Ru3ZrSi2 [P-3m1, trigonal] was studied in MS2, where its electronic density of states near the Fermi level (within about 0.4 eV) equals 0.153 states/eV per atom.

Within PBEsol+D3(BJ), Ag2B [Fm-3m] is found to have an electronic density of states near the Fermi level (within about 0.4 eV) of 0.407 states/eV per atom.

SiGe [Iba2] was studied in GGA-PBEsol, where its electronic density of states near the Fermi level (within about 0.4 eV) equals 0.205 states/eV per atom, its maximum zone-centre phonon frequency ω_max of the modelled cell equals 423.3 1/cm and its alloy formation energy referenced to the Ia-3 phases of silicon and germanium equals 18.92 meV per atom.

Within TM, IrO2 [P42/mnm] is found to have an electronic density of states near the Fermi level (within about 0.4 eV) of 0.488 states/eV per atom.

AuSn [I4/mmm, tetragonal] was studied in GGA-PBEsol, where its electronic density of states near the Fermi level (within about 0.4 eV) equals 0.450 states/eV per atom and its maximum zone-centre phonon frequency ω_max of the modelled cell equals 135.2 1/cm.

Within r2SCAN+SOC, Pt5Ge [P-1, triclinic] is found to have an electronic density of states near the Fermi level (within about 0.4 eV) of 0.775 states/eV per atom.

Within HSE, Pd8NiPt [Cmmm, orthorhombic] is found to have an electronic density of states near the Fermi level (within about 0.4 eV) of 0.595 states/eV per atom, a degree of spin polarisation around E_F of -58.49 % and a maximum local spin moment of 1.457 μB.

Within AM05, V2MnIr3 [P4/mmm] is found to have an electronic density of states near the Fermi level (within about 0.4 eV) of 1.247 states/eV per atom, a degree of spin polarisation around E_F of -21.31 % and a maximum local spin moment of 3.298 μB.

Within r²SCAN, In3Al2SbTe6 [C2/m, monoclinic] is found to have an electronic density of states near the Fermi level (within about 0.4 eV) of 0.232 states/eV per atom.

Within r2SCAN+D3(BJ), Nb2AgCl12 [P-1, triclinic] (remark: doubtful: the average over energy may be far from the value at the Fermi level itself, and can even change the other way) is found to have an electronic density of states near the Fermi level (within about 0.4 eV) of 0.196 states/eV per atom.

La3YLu2Sb3Bi3 [Cm, monoclinic] was studied in r²SCAN, where its electronic density of states near the Fermi level (within about 0.4 eV) equals 0.126 states/eV per atom, its maximum zone-centre phonon frequency ω_max of the modelled cell equals 153.5 1/cm and its excess enthalpy over a mechanical mixture of R3m LaYSbBi and R3m LaLuSbBi equals 1.146 meV per atom.

Y2Si3Ge [C222_1, orthorhombic] was studied in GGA-PBEsol, where its electronic density of states near the Fermi level (within about 0.4 eV) equals 0.384 states/eV per atom, its modulus of rigidity (Hill average) equals 31.85 GPa, its VRH Young's modulus equals 85.24 GPa, its maximum zone-centre phonon frequency ω_max of the modelled cell equals 437.1 1/cm, its excess enthalpy over a mechanical mixture of I41/amd YSi2 and I41/amd YGe2 equals 15.34 meV per atom and its isotropic Poisson ratio (VRH) equals 0.338.

Ta2TiRh9 [P-3m1, trigonal] was studied in GGA-PBEsol, where its electronic density of states near the Fermi level (within about 0.4 eV) equals 0.667 states/eV per atom, its modulus of rigidity (Hill average) equals 163.6 GPa, its VRH Young's modulus equals 411.3 GPa, its single-crystal elastic constant C11 equals 527.1 GPa, its single-crystal elastic constant C12 equals 175.0 GPa and its single-crystal elastic constant C13 equals 146.5 GPa.

Within HISS, PdAg2Ga [Fmmm, orthorhombic] is found to have an electronic density of states near the Fermi level (within about 0.4 eV) of 0.220 states/eV per atom.

Fe2CoPd [C2/m, monoclinic] was studied in GGA-PBEsol, where its electronic density of states near the Fermi level (within about 0.4 eV) equals 0.968 states/eV per atom, its degree of spin polarisation around E_F equals -49.08 %, its maximum zone-centre phonon frequency ω_max of the modelled cell equals 310.8 1/cm and its maximum local spin moment equals 2.718 μB.

Ag4Al [I4/m, tetragonal] was studied in optPBE-vdW, where its electronic density of states near the Fermi level (within about 0.4 eV) equals 0.283 states/eV per atom.

Within HSE, Si5C [P-6m2, hexagonal] (-2% uniaxial strain along [1-100]) is found to have an electronic density of states near the Fermi level (within about 0.4 eV) of 0.066 states/eV per atom, an energy difference ΔE with respect to the unstrained lattice of 3.920 meV per atom and a longitudinal stress in uniaxial tension (+) or compression (−) of -3.686 GPa.

Within r2SCAN+D4+SOC, Cd4Cu4S7Se [P3m1, trigonal] is found to have an electronic density of states near the Fermi level (within about 0.4 eV) of 0.614 states/eV per atom.

Within LDA, Sc6Ir3NiPd2 [Cmmm, orthorhombic] is found to have an electronic density of states near the Fermi level (within about 0.4 eV) of 0.593 states/eV per atom.

Within BEEF-vdW, PtCu4 [I4/m, tetragonal] is found to have an electronic density of states near the Fermi level (within about 0.4 eV) of 0.357 states/eV per atom.

ZrTi5C6 [P4/mmm, tetragonal] was studied in rMS-RPBEl, where its electronic density of states near the Fermi level (within about 0.4 eV) equals 0.148 states/eV per atom.

Within HSE, CaTaO3 [Imma] is found to have an electronic density of states near the Fermi level (within about 0.4 eV) of 0.258 states/eV per atom.

Within LDA, GaAs2 [Pa-3, cubic] (remark: doubtful) is found to have an electronic density of states near the Fermi level (within about 0.4 eV) of 0.532 states/eV per atom.

La3N2Se [C2/m, monoclinic] was studied in HSE, where its electronic density of states near the Fermi level (within about 0.4 eV) equals 0.194 states/eV per atom.